Simulation summary

| Crystal | Functional | Remark | Rate per path of exchange with a surface atom (25 °C) [s⁻¹] | Rate per path of exchange with a surface atom (100 °C) [s⁻¹] | Rate per path of exchange with a surface atom (250 °C) [s⁻¹] | Rate per path of exchange with a surface atom (400 °C) [s⁻¹] |
|---|---|---|---|---|---|---|
| Cu self-adatom on Cu(100) with 25 at.% Al in the outermost layer | transition-state theory on RPBE with r2SCAN+rVV10's prefactor | not checked against measurements; the added element's arrangement is assumed; the prefactor is assumed, and may be tenfold off | 0.056 | 34 | 49000 | 2.8e+06 |
| single adatom of Ru on Mo(110) with one quarter of its top-layer sites taken by Sb | transition-state theory on r2SCAN+rVV10 | not checked against measurements; the adatom is partly embedded, or the surface buckles under it; the added element's arrangement is assumed; the prefactor is assumed, and may be tenfold off | 5e+07 | 4.2e+08 | 4.7e+09 | 1.8e+10 |
| a single Ru adatom on Ta(100) | transition-state theory on RPBE with r2SCAN+rVV10's prefactor | the same calculation in r2SCAN+rVV10 missed its lab check on barriers; the prefactor is assumed, and may be tenfold off | 8.4e-26 | 3e-18 | 1.2e-09 | 7.2e-05 |
| single W adatom on 1 ML pseudomorphic Au/Ru(0001) | transition-state theory on r2SCAN+rVV10 | not checked against measurements; the adatom is metastable, as it's lower once it enters or rearranges the surface; functionals disagree on its spin; the added element's arrangement is assumed; the prefactor is assumed, and may be tenfold off | 22000 | 920000 | 6.3e+07 | 6.6e+08 |